First-principles data

compound & symmetry & system & theory & remark & result \\
\hline
excess oxygen atom in a-W$_{64}$B$_{20}$N$_{16}$ & - & averaged over cells, excluding ZPE & r2SCAN & not checked against measurements; an unconverged hop may be higher; for H in metallic glasses such barriers are mostly above the measured ones; a learned potential made the glass & activation energy of permeation (per atom, from triplet O2 gas) -0.37 eV \\
non-crystalline Ga$_2$O$_3$ & - & Ga atom (bonded to 6 O; 3.46 Å from the defect) at an O vacancy holding one H (charge +1; as H on metal; the missing O was bonded to 3 Ga; nearest metals Ga at 1.9 Å, Ga at 1.9 Å, Ga at 2.2 Å, Ga at 3.2 Å and Ga at 3.4 Å) & r2SCAN & such values missed their lab check; a learned potential made the glass & quadrupole coupling C_Q of ⁷¹Ga -15.8 MHz; field-gradient asymmetry η 0.54 \\
ordered Sc$_{0.125}$Al$_{0.875}$N & Cm & Al-site Mn, alloy with ordered site occupancy, 2a crystallographic site with 4 adjacent nitrogen atoms, 1.91 Å away on average & DD-RSH-CAM & - & distance from the Mn atom to its nearest neighbour, N (charge +4) 1.86 Å; displacement of the Mn atom from the lattice site (charge +4) 0.03 Å; distance from the Mn atom to its nearest neighbour, N (charge +2) 1.84 Å; displacement of the Mn atom from the lattice site (charge +2) 0.04 Å; distance from the Mn atom to its nearest neighbour, N (charge +1) 1.89 Å; displacement of the Mn atom from the lattice site (charge +1) 0.09 Å \\
reaction Ti(CH3)2Cp2(g) + 1/2 Si2Cl6(g) + 11/2 H2(g) → TiSi(s) + 6 C2H4(g) + 3 HCl(g) & - & - & CCSD(T) with measured sublimation enthalpies and rev-vdW-DF2's formation energy of the solid & - & reaction enthalpy at 298 K 3.23 eV \\
hexagonal germanium dioxide & - & Ge-site P paired with Ge-site Y, C1-symmetric defect with net charge 0 & RPBE at r2SCAN's lattice & - & mean distance from P to 2 O neighbours (for the defect's P) 1.535 Å \\
CH$_3$F adsorbed on the TiSi$_2$ (131) facet terminated by silicon and titanium (C54 structure, a axis shortest, c axis longest) & - & - & rev-vdW-DF2 & - & zero-point energy change on adsorption 0.04 eV; net Bader charge on the adsorbate -0.02 e; work function change on adsorption (one adsorbate per 1.11 nm²) -0.67 eV; highest harmonic wavenumber of the adsorbate 3088 cm-1 \\
H-transfer step from adsorbed CH$_2$CF$_2$ to the Rh(100) surface, CH$_2$CF$_2$* → CHCF$_2$* + H* & - & - & rev-vdW-DF2 & - & C-H distance in the transition state (breaking bond) 1.62 Å; magnitude of the transition state's imaginary frequency (rigid slab) 794 cm-1; net Bader charge on the adsorbate in the transition state -0.42 e; zero-point correction to the forward barrier -0.15 eV \\
protolytic elimination of HCl from Al(NH$_2$)Cl$_2$ + NH$_3$ to form Al(NH$_2$)$_2$Cl in the gas phase & - & - & CCSD(T)//ωB97X-D3(BJ) & - & reaction enthalpy at 298 K 64.4 kJ/mol \\
adsorbate-free Al(111) & - & C atom (in CO; bonded to O, and to Al of the surface) of reacted CO2 (split into O (on Al) and CO (on Al)), coverage 0.91 × 10¹⁴ cm⁻² & r2SCAN ΔSCF on r2SCAN+rVV10 geometries & not checked against measurements; other products may be lower & core-level C 1s binding-energy shift (relative to C bonded to 2 O in gaseous CO2, after adding the adsorbate-free surface's work function) -7.74 eV; initial-state part of the C 1s shift (relative to C bonded to 2 O in gaseous CO2, after adding the adsorbate-free surface's work function) -1.62 eV; final-state (screening) part of the C 1s shift (relative to C bonded to 2 O in gaseous CO2, after adding the adsorbate-free surface's work function) -6.12 eV \\
IrSi & Pnma & free-standing 1.07 nm diameter [001] nanowire, 40 atoms per repeat, as Ir20Si20, 300 K, current along the wire & PBEsol + non-self-consistent spin-orbit coupling on rescaled r2SCAN geometries & not checked against measurements & ballistic conductance 2.95 G₀; ballistic conductance per cross-sectional area 0.255 ×10¹⁵ S/m²; ratio to the bulk's ballistic conductance per area 0.815; ratio to the bulk's conductivity (at the same constant relaxation time) 0.470 \\
amorphous Si$_{36}$O$_{75}$H$_6$ cell representing SiO$_2$ with one OH per six silicon atoms & - & reaction Si-OH + HBr → Si-Br + H2O of one molecule with one Si-OH bond, one typical bond, r(Si–O) = 1.61 Å, CN(attacked Si) = 4 O, CN(leaving O) = 1 H + 1 Si, θ at O = 125° relative to the bond & rev-vdW-DF2 on r2SCAN+rVV10 geometries & the same calculation in r2SCAN+rVV10 missed its lab check on reaction energies; the glass is a bond-switching model & reaction energy (from the free gas and the empty glass, with the by-product removed to the gas, negative if favourable) 0.49 eV \\
TaN & P-62m & dissolved W, rich limits set by the pure elements or spontaneous vacancies, ignoring other compounds & r2SCAN & this method missed its lab check; may not be converged with the cell's size; this route is in doubt & equilibrium activation energy of diffusion by Ta vacancies, from its most stable site (Ta-rich) 6.73 eV; equilibrium activation energy of diffusion by Ta vacancies, from its most stable site (N-rich) 4.03 eV \\
bare monoclinic HfO2(-111) & - & band of the antisymmetric Hf-O stretch of O bonded to three Hf (mixed with the antisymmetric Hf-O stretch of O bonded to two Hf; skeletal bend at Hf bonded to seven O; one mode per cell) at the reacting site after the step HfCl3* → HfCl2* + Cl* (earlier: HfCl4 dissociates at its bond to Cl), 1.3 nm² cell & PBEsol & not checked against measurements; the product may have lower forms; less sure, as it couples to atoms that were held & infrared intensity (per cell, field normal to the surface) 3.2 km/mol \\
Si(100)-(2×1), with one F on each dimer atom & - & C atom (in C6H16NSi; bonded to H, N and 2 C; one of 2 alike) of reacted SiH3(NiPr2) (split into C6H16FNSi (with F from the slab, with no bond to the surface) and H (on Si)), coverage 0.85 per nm² & PBEsol ΔSCF on r2SCAN+rVV10 geometries & its lab check passed, but had no case like this; other products may be lower & core-level C 1s binding energy (from the vacuum level of the adsorbate-free surface, calibrated to one measured line) 291.33 eV \\
reaction Al(N(CH$_3$)$_2$)3* → Al(N(CH$_3$)$_2$)2* + N(CH$_3$)$_2$* on Al/Ni-terminated NiAl(110) precovered with 8.5 CO per nm² & - & lateral cell area: 1.64 nm² & r2SCAN+rVV10//rev-vdW-DF2 & the same calculation in rev-vdW-DF2 missed its lab check on clean surfaces' barriers; the surface itself rearranges; it binds differently on the clean surface & energy of the transition state less that on the clean surface, both relative to the gas 2.36 eV \\
GaSb (gallium antimonide) & F-43m & tensile loading in the [100] direction, uniaxial stress state & r2SCAN & - & transverse strain (along [010], at 15% tensile strain) -3.2 %; transverse strain (along [010], at 17.5% tensile strain) -3.5 %; transverse strain (along [010], at 20% tensile strain) -3.8 %; transverse strain (along [010], at 22.5% tensile strain) -4.3 %; transverse strain (along [010], at 25% tensile strain) -4.8 %; transverse strain (along [010], at 27.5% tensile strain) -5.2 % \\
wurtzite gallium nitride & - & Ga-site Mg paired with N-site S, charge 0, atom: S with 3 Ga at 2.23 to 2.24 Å and 1 Mg at 2.36 Å, part of the defect & r2SCAN ΔSCF & such values missed their lab check, which had only other elements & core-level S 2p binding-energy shift (relative to S on N's site at charge +1) -0.73 eV; initial-state part of the S 2p shift (relative to S on N's site at charge +1) -0.82 eV; final-state (screening) part of the S 2p shift (relative to S on N's site at charge +1) 0.09 eV \\
Ge(100)-(2×1) slab, one SH plus one H per dimer, every SH on the same row side & - & etch step (*Ge)2(*GeH)Ge(SH) + HF(g) → (*Ge)(*GeH)GeF(SH) + *GeH (HF breaking the Ge-Ge back bond), Ge site with initial Ge–S 2.26 Å and Ge–Ge 2.45/2.46/2.50 Å, 1.28 nm² cell & r2SCAN+rVV10 & - & length of the new Ge-F bond in the product 1.77 Å; length of the new Ge-H bond in the product 1.53 Å \\
amorphous oxide of In and Ga in the atomic ratio 2:1 & - & O atom (bonded to 3 In and 1 Ga; 2.83 Å from the defect) at two interstitial H from a split H2 (charge 0; as one H on metal and a hydroxyl; the metals nearest to either H are In at 1.7 Å, Ga at 2.5 Å, In at 2.7 Å, In at 2.8 Å and In at 3.0 Å) & r2SCAN & not checked against measurements; a learned potential made the glass; with the core hole its sign may differ & initial-state O 1s binding-energy shift (relative to its element's mean in the defect-free film) 0.27 eV; initial-state O 1s binding-energy shift (relative to the same atom without the defect) -0.22 eV \\
Ti diffusion along the coincidence interface of Cu(111) with Ti-terminated TiN(111) & - & periodic interface cell with 4:3 surface cells, 30° between the lattices, TiN strain -2.4% × -2.4% & PBEsol & the same calculation in r2SCAN missed its lab check; an idealized interface & segregation energy from its most stable site in bulk Cu (negative if bound) -0.13 eV \\
reaction H2* → 2 H* on Al/Co-terminated CoAl(110) precovered with 14.3 Al per nm² & - & lateral cell area: 0.91 nm² & optB88-vdW//rev-vdW-DF2 & the same calculation in rev-vdW-DF2 missed its lab check on clean surfaces' barriers; the clean surface's value is doubtful; it binds differently on the clean surface & energy of the transition state less that on the clean surface, both relative to the gas 0.61 eV \\
near-interface In vacancy at Al$_2$O$_3$ on cation-terminated In$_{0.5}$Ga$_{0.5}$As(001) & - & 3.3 Å into the In0.5Ga0.5As from interface 2, the lower cation-terminated (001) face of In0.5Ga0.5As against Al2O3, at a site bonded to 4 As & HSE06 & one site in one model; the defect moves or rebonds away from this site & net spin moment (charge state +1) 0.00 μB; shortest distance across the vacancy, As-As (charge state +1) 2.45 Å \\
the gas-phase protolysis InHCl2 + H2 → InH2Cl + HCl & - & - & r2SCAN-D4//ωB97X-D3(BJ) & the same calculation in ωB97M-V missed its lab check on activation energies & activation enthalpy at 298 K (from separated reactants, singlet path) 109.3 kJ/mol \\
anosovite-type tantalum(V) nitride & - & Ta-site Ce, 4c site, 6-fold coordinated by nitrogen, average site–N distance 2.08 Å & r2SCAN & - & unpaired electrons (charge +3) 0.0; unpaired electrons (charge +2) 1; unpaired electrons (charge +1) 0.0; unpaired electrons (charge -1) 0.0 \\